r2SCAN-D4/SMD//B3LYP-D4 run on splitting of the Si–Si bond of the SiGe model cluster SiF₃-Si(SiH₃)₂GeH₃ on reaction with the F⁻ anion under aqueous conditions, 3 extra explicit H2O, [etchant] = 1 M, associative pathway (remark: this method missed its lab check) finished: ΔG for forming the first intermediate, an adduct, from the separate reactants at 25 °C = -24.7 kJ/mol, Gibbs energy at 25 °C of the second transition state, where the silicon–oxygen bond forms, referenced to infinitely separated reactants = -4.2 kJ/mol, G_rel of intermediate 2 (adduct, 25 °C, reference: reactants at infinite separation) = -16.8 kJ/mol, Gibbs free energy change ΔG from the free reactants to the 3rd intermediate (bond broken, central atom bearing a new group) at 25 °C = -7.9 kJ/mol, relative free energy of the product complex (PC) at 25 °C, with the sum of the isolated reactants set to zero = -115.0 kJ/mol